DFT results

When Gd2Sn2O7 (Fd-3m) is calculated with HSE06, on the structure from r2SCAN, the electronic permittivity in HSE06 is 3.93.